{"formula": "gas-phase reaction WH(O)F3 + H2 → WH2(O)F2 + HF", "xc": "transition-state theory with Eckart tunneling on ωB97M-V//ωB97X-D3(BJ) (ωB97X-V for some structures)", "remark": "this method missed its lab check on rates", "log10 of the fraction of collisions leading to reaction at 100 °C (high-pressure limit)": -24.7, "log10 of the fraction of collisions leading to reaction at 200 °C (high-pressure limit)": -20.2, "log10 of the fraction of collisions leading to reaction at 300 °C (high-pressure limit)": -17.3, "log10 of the fraction of collisions leading to reaction at 400 °C (high-pressure limit)": -15.3}
{"formula": "bare (111)-oriented Al", "case": "band of the Al-Cl stretch of Cl bonded to Al and Mo (3 modes per cell) at the reacting site after the step MoOCl4 → MoOCl3* + Cl*, A_cell = 1.1 nm²", "xc": "r²SCAN+rVV10", "remark": "such values missed their lab check in r2SCAN+rVV10; the product may have lower forms", "harmonic wavenumber of the lowest mode in the band [cm⁻¹]": 317, "highest harmonic normal-mode frequency within the band [cm⁻¹]": 330}
{"formula": "AlF2I adsorbate on NiAl(100), Al-terminated", "xc": "rev-vdW-DF2", "remark": "this method missed its lab check", "binding energy to the surface (negative if bound) [eV]": -2.90, "formation energy w.r.t. Al(s) + HF(g) + HI(g) + H2(g) [eV]": -6.28}
{"formula": "V_O with NH added near the interface of o-Hf0.5Zr0.5O2(100) on a-Al2O3", "case": "0.7 Å into the a-Al2O3 from interface 1", "xc": "r²SCAN", "remark": "one site in one model; shallow levels aren't counted", "q_stable at EF = E_VBM of orthorhombic Hf0.5Zr0.5O2 [e]": 2, "stable charge q for EF at the CBM of orthorhombic Hf0.5Zr0.5O2 [e]": 0.00}
{"formula": "initially bare Ta(110), after adsorbing 9.8 O per nm²", "case": "0.92 nm² cell", "xc": "r²SCAN+rVV10", "remark": "from a provisional projection", "arithmetic mean of the O-Ta ICOHP over added O atoms bonded to 3 Ta [eV]": -4.66, "ICOBI_avg (O–Ta) for added O with 3 O–Ta bonds": 0.57}
{"formula": "the gas-phase ligand exchange Al(C2H5)2(CH3) + Zn(C2H5)2 → Al(C2H5)3 + Zn(C2H5)(CH3)", "xc": "ωB97X-D3(BJ)", "ΔSr(T = 298 K, P = 1 bar) [J/(mol K)]": -9.0, "ΔZPVE from reactants to products [kJ/mol]": -0.3}
{"formula": "aqueous Si-C hydrolysis of low-k OSG (cluster model Si(OH)3-CH3)", "case": "1 further explicit water, in pure water, direct path with no adduct", "xc": "LC-ωPBE-D3(BJ)/SMD//B3LYP-D4", "remark": "this method missed its lab check", "ΔG‡ at 25 °C (maximum rise in G from the reactants or any prior minimum) [kJ/mol]": 208.1, "log10 k (Eyring, per bond, k in s⁻¹, 25 °C, pure water)": -23.7}
{"formula": "gas-phase ligand exchange YCp3 + AlCl3 → YCp2Cl + AlCpCl2", "xc": "ωB97M-V//ωB97X-D3(BJ)", "remark": "not checked against measurements", "ΔrH(298 K) [kJ/mol]": 6.4, "free enthalpy of reaction ΔrG at 100 °C and 1 bar [kJ/mol]": -15.2, "free enthalpy of reaction ΔrG at 200 °C and 1 bar [kJ/mol]": -20.4, "free enthalpy of reaction ΔrG at 300 °C and 1 bar [kJ/mol]": -25.4, "free enthalpy of reaction ΔrG at 400 °C and 1 bar [kJ/mol]": -30.4}
{"formula": "amorphous In-Ga oxide (In:Ga = 1:5)", "case": "Ga atom (neighbours O at 1.81, 1.83, 1.84 and 1.86 Å; nearest metal Ga at 3.01 Å; 2.16 Å from the defect) at interstitial H (charge +1; as a hydroxyl; nearest metals Ga at 2.2 Å, Ga at 2.5 Å, In at 2.6 Å, Ga at 2.8 Å and Ga at 3.0 Å)", "xc": "r²SCAN ΔSCF", "remark": "not checked against measurements; a learned potential made the glass; without the cell's charged background, about 0.2 eV higher per unit of positive charge", "Ga 2p core-level binding energy shift relative to the Ga average in the defect-free film [eV]": 0.01}
{"formula": "monoclinic ZrO2", "sg": "P21/c", "case": "N on O's site next to Nb on Zr's site, in its lowest form at each charge", "xc": "r²SCAN", "remark": "the supercell may bias an open shell's anisotropy; not checked against measurements", "algebraically smallest eigenvalue of Pij, the elastic dipole tensor, in the -1 charge state with EF at the valence-band edge (positive if the crystal expands) [eV]": -2.4, "elastic dipole P_mid (intermediate eigenvalue, positive for outward expansion of the crystal), charge -1, EF = VBM [eV]": 0.0, "maximum eigenvalue of the elastic dipole tensor Pij for q = -1 and EF = E_VBM (positive = expansive) [eV]": 3.5}
{"formula": "cubic yttria", "sg": "Ia-3, #206", "case": "Al-for-Y substitution, on Y bonded to 6 O at 2.28 Å on average, magnetization 1 μB per cell at charge +1 and 0 μB per cell at charge 0", "xc": "HSE06", "remark": "such values missed their lab check", "E_rel (q = +1, from the q = 0 geometry) [eV]": 1.00, "Huang–Rhys factor on the q = +1 potential energy surface, starting from the q = 0 structure": 25, "effective phonon energy at charge +1, +1/0 configuration coordinate [meV]": 33, "E_rel (q = 0, from the q = +1 geometry) [eV]": 1.27, "Huang–Rhys factor on the q = 0 potential energy surface, starting from the q = +1 structure": 30, "effective phonon energy at charge 0, +1/0 configuration coordinate [meV]": 37}
{"formula": "amorphous phase of In-Ga-Zn-O with 5:1:3 cation stoichiometry", "case": "O atom (bonded to 2 In and 2 Zn; 3.86 Å from the defect) at an O vacancy holding one H (charge -1; as H on metal; the missing O was bonded to 4 In; nearest metals In at 1.7 Å, In at 1.8 Å, In at 2.2 Å, In at 2.4 Å and Zn at 3.2 Å)", "xc": "LAK on r²SCAN geometries", "remark": "such values missed their lab check; a learned potential made the glass; it may ionize in a larger cell; metals trap two of the electrons, and in HSE06 such forms are almost never as stable as charge +1", "oxygen-17 quadrupolar coupling C_Q [MHz]": 2.64}
{"formula": "R-stacked bilayer WS2 sliding from the AbA BcB to the AbA CaC configuration", "case": "layers pressed together at 8 GPa, registry given from bottom to top, anions as capital letters", "xc": "rev-vdW-DF2", "remark": "not checked against measurements", "maximum interlayer shear stress [MPa]": 1861}
{"formula": "ordered Hf0.5Zr0.5O2", "sg": "Pc, #7", "case": "La-for-Hf substitution next to a F-for-O substitution, polar orthorhombic phase, Hf and Zr in alternate (001) planes, charge -1, spin 1/2, on the O site with 1 Hf and 2 Zr at a mean 2.11 Å, about C1 symmetry, nucleus: Zr with 6 O at 2.10 to 2.40 Å and 1 F at 2.16 Å, with the most spin", "xc": "PBEsol on HSE06 geometries", "remark": "not checked against measurements", "⁹¹Zr quadrupole coupling constant CQ [MHz]": 24.1}
{"formula": "cubic gallium(III) phosphide", "case": "interstitial Li, best-case growth conditions for incorporation, μ_Li = -0.82 eV with the elemental standard state as zero", "xc": "r²SCAN with HSE06 band edges + a hydrogenic model with r²SCAN's band mass", "remark": "a lower state may be missing; not checked against measurements", "ΔEf(q = 0) with the Fermi energy at the VBM [eV]": 1.83}
{"formula": "gaseous V(O)Et3", "case": "name: triethyloxovanadium", "xc": "G0W0@ωB97X-D3(BJ)//ωB97X-D3(BJ)", "remark": "not checked against measurements", "binding energy of the occupied level numbered 7 from the HOMO, degenerate sets counted once [eV]": 13.2, "binding energy of the occupied level numbered 8 from the HOMO, degenerate sets counted once [eV]": 14.5, "binding energy of the occupied level numbered 9 from the HOMO, degenerate sets counted once [eV]": 14.5, "binding energy of the occupied level numbered 10 from the HOMO, degenerate sets counted once [eV]": 15.0, "binding energy of the occupied level numbered 11 from the HOMO, degenerate sets counted once [eV]": 15.5, "binding energy of the occupied level numbered 12 from the HOMO, degenerate sets counted once [eV]": 20.0}
{"formula": "distorted form of the adsorbate-free c-TaN(100) surface", "case": "S atom (bonded to H and C, and to Ta of the surface) of intact adsorbed BuSH, 0.65 nm⁻² coverage", "xc": "RPBE ΔSCF on r²SCAN+rVV10 geometries", "remark": "its lab check passed, but had no case like this; the thin slab distorts; the surface is metastable, as it has a lower form; the slab is probably too thin, so it may be 0.4 eV off", "S 2p3/2 BE (vs. EF, one-point calibration to experiment) [eV]": 164.40}
{"formula": "bare alpha-Al2O3 (0001)", "case": "C atom (bonded to 2 H, N and C; 2.9 Å above the adsorbate-free surface's top heavy atom; one of 4 alike) of intact adsorbed Ta(NtBu)(NEt2)3, 0.73 nm⁻² coverage", "xc": "r²SCAN on r²SCAN+rVV10 geometries", "remark": "partly dissociated, with a bond stretched by over 18%", "ground-state q_Bader(C) [e]": 0.36, "C Bader charge (core-hole state, incl. hole charge) [e]": -0.76, "Bader electrons gained by the adsorbate upon core-hole creation (overestimates the charge transfer)": 0.11, "max–min spread in initial-state C 1s chemical shifts among like atoms [eV]": 0.08}
{"formula": "a regular Ge-Ge bond with added N near the interface of GeO2 on Ge(001)", "case": "1.1 Å into the Ge from interface 1", "xc": "HSE06", "remark": "one site in one model; a metastable level; a nearby site is lower; a lower state of another sort isn't counted; this method missed its lab check", "Fermi energy relative to the Ge VBM at which charge states 0 and -1 are equally stable [eV]": 0.38}
{"formula": "β-Si3N4", "sg": "P63/m", "case": "vacancy of N next to interstitial H, on the N site with 3 Si neighbours at a mean 1.73 Å, net spin 1 μB at charge +1 and 0 μB at charge 0, in a metastable form at charge +1", "xc": "DD-r²SCAN", "remark": "one charge is never the lowest (negative U)", "(+1/0) level relative to the valence band maximum [eV]": 1.44, "(+1/0) level's depth below the conduction band minimum [eV]": 5.51}
{"formula": "amorphous phase of In-Ga-Zn-O with 3:1:1 cation stoichiometry", "case": "O atom (bonded to 3 In and 1 Ga; 2.74 Å from the defect) at interstitial H (charge +1; as a hydroxyl; nearest metals In at 2.5 Å, Ga at 2.6 Å, In at 2.7 Å, In at 2.7 Å and In at 2.7 Å)", "xc": "r²SCAN", "remark": "not checked against measurements; a learned potential made the glass; without the cell's charged background, about 0.2 eV higher per unit of positive charge; with the core hole its sign may differ", "initial-state O 1s core-level shift (CLS) from the mean O binding energy in the defect-free film [eV]": 0.18, "O 1s BE shift (initial state only, same atom, defective minus pristine) [eV]": 0.06}
{"formula": "wet-etch step in which aqueous OH⁻ and N(CH3)4⁺ together break the Si-N bond of the SiCN model Si(CH3)2(NH2)-NHSiH3", "case": "3 extra explicit H2O, [preassociated etchant] = 1 M, associative mechanism", "xc": "LC-ωPBE-D3(BJ)/SMD//B3LYP-D4", "remark": "this method missed its lab check; ωB97M-V's Si-N barriers are far below those from measured etch rates", "ΔG‡ at 25 °C (maximum rise in G from the reactants or any prior minimum) [kJ/mol]": 84.2, "per-bond log10 TST rate (rate in s⁻¹) for 1 M preassociated etchant at T = 25 °C": -2.0}
{"formula": "cubic carbon", "sg": "Fd-3m, #227", "case": "substitutional Y atom, charge 0, spin 1/2, about Cs symmetry, nucleus: C with 4 C at 1.49 to 1.59 Å and 1 Y at 2.43 Å, 1.49 Å from the atom with the most spin, mean of 2 alike", "xc": "HSE06", "principal ¹³C hyperfine coupling constant of smallest magnitude [MHz]": -11.5, "principal ¹³C hyperfine coupling constant of intermediate magnitude [MHz]": -14.3, "¹³C hyperfine principal value Azz (largest in magnitude) [MHz]": -15.8, "part of the ¹³C hyperfine constant a_iso due to core-electron spin polarization [MHz]": 1.15}
{"formula": "monoclinic hafnia", "case": "Ti-for-Hf substitution next to a C-for-O substitution, charge -1, spin 1/2, on the O site with 4 Hf at a mean 2.20 Å, about C1 symmetry, nucleus: O with 3 Hf at 2.09 to 2.22 Å and 1 Ti at 2.36 Å, 2.64 Å from the atom with the most spin", "xc": "PBEsol on HSE06 geometries", "remark": "this charge is never the stable one", "¹⁷O A_iso [MHz]": -13.4, "electron–nuclear dipolar coupling constant T for ¹⁷O (A∥ = A_iso + 2T) [MHz]": -4.47, "CQ(¹⁷O) [MHz]": -1.16, "Voronoi spin population of the atom [electrons]": 0.030}
{"formula": "cubic ordered Ga0.875Al0.125As", "sg": "F-43m, #216", "case": "interstitial Mg, atomically ordered alloy", "xc": "DD-RSH-CAM", "remark": "a further charge may be stable; a lower state may be missing; this method missed its lab check", "maximum stable charge state [e]": 2, "q_min (lowest stable charge state) [e]": 0.00}
{"formula": "mono-Cl-terminated Si(100)-(2×1) (one Cl bonded to each dimer atom)", "case": "etch step (*O)(*Si)(*SiCl)SiCl + Cl(g) → Si-Cl-Si, with the radical bridging the two atoms whose bond has parted (Cl• breaking the Si-Si dimer bond; O inserted in one of its back bonds), A = 1.18 nm² per surface cell", "xc": "HSE06-D3(BJ)//r²SCAN+rVV10", "remark": "not checked against measurements; its electronic state is in doubt; without the halogen atom's spin-orbit coupling", "energy of reaction, separated reactants to product [eV]": -1.43}
{"formula": "Sn at the coincidence interface of Mo(110) with bcc Ta(110)", "case": "one solute atom per 0.63 nm², matched at 9:8 surface cells, rotated by 19.5°, Ta strained by 1.1% and 1.1%", "xc": "PBEsol", "remark": "not checked against measurements; an idealized interface, with no sites tried inside the Ta; an atom of the conductor has entered the other material", "energy change on moving the solute from a substitutional site in bulk Mo to the most stable segregation site [eV]": -0.05}
{"formula": "Sr-doped polar orthorhombic Hf0.75Zr0.25O2 (Pca2₁) with Sr on 6.25% of cation sites and charge-compensating vacancies on 3.12% of O sites", "case": "stress-free cell, one SQS of composition Hf23Zr7Sr2O62, uniform +P to -P reversal, polar ↔ spacer layers", "xc": "r²SCAN", "remark": "not checked against measurements", "energy barrier for polarization reversal [meV per formula unit]": 61.5, "energy of the polarization-reversed state with respect to the starting state, for a fixed dopant arrangement [meV per formula unit]": 52.8, "Ps along c (ΔP/2) [μC cm⁻²]": 43.3}
{"formula": "zinc-blende ZnS", "sg": "F-43m, #216", "case": "S vacancy next to a Na-for-Zn substitution, ground-state configuration in each charge state", "xc": "HSE06", "remark": "not checked against measurements", "variation in defect formation energy with Fermi level at the top of the valence band, charge state -1, isotropic volume change of -1.5% [meV]": -107, "variation in defect formation energy with Fermi level at the top of the valence band, charge state -1, isotropic volume change of +1.5% [meV]": 87, "ΔEf at -2% biaxial strain in the (001) plane, lowest-energy defect orientation, q = -1, EF = E_VBM [meV]": -197, "ΔEf at +2% biaxial strain in the (001) plane, lowest-energy defect orientation, q = -1, EF = E_VBM [meV]": -21, "strain-induced shift in formation energy for the lowest-energy defect orientation, uniaxial stress along [110], -1% strain, q = -1, EF = E_VBM [meV]": -95, "strain-induced shift in formation energy for the lowest-energy defect orientation, uniaxial stress along [110], +1% strain, q = -1, EF = E_VBM [meV]": -21}
{"formula": "B1 lead(II) selenide", "case": "Be-for-Pb substitution, μi = μi(pure element) for every species", "xc": "rev-vdW-DF2 with HSE06 band edges", "remark": "not checked against measurements", "formation energy with the Fermi level at midgap [eV]": 0.67, "preferred defect charge q with the electron chemical potential at mid-gap [e]": 0.00}
{"formula": "amorphous phase of In-Ga-Zn-O with 2:3:1 cation stoichiometry", "case": "O atom (bonded to 1 In, 2 Ga and 1 Zn; 2.51 Å from the defect) at an O vacancy holding one H (charge -1; as H on metal; the missing O was bonded to 2 In, 1 Ga and 1 Zn; nearest metals In at 1.7 Å, Zn at 2.2 Å, Ga at 2.3 Å, In at 3.1 Å and Ga at 3.4 Å)", "xc": "HSE06 on r²SCAN geometries", "remark": "such values missed their lab check; a learned potential made the glass; it may ionize in a larger cell; metals trap two of the electrons, and in HSE06 such forms are almost never as stable as charge +1", "oxygen-17 quadrupolar coupling C_Q [MHz]": 2.32}
{"formula": "bare GaAs(110)", "case": "etch step (*As)2(*AsF)GaF → the surface without it + GaF(g) (GaF leaving; once the site has reacted with 1 F2), 1.35 nm² cell", "xc": "r²SCAN+rVV10", "remark": "not checked against measurements", "reaction energy ΔE with the products at infinite separation [eV]": 2.60, "desorption energy of the gas-phase product [eV]": 1.05}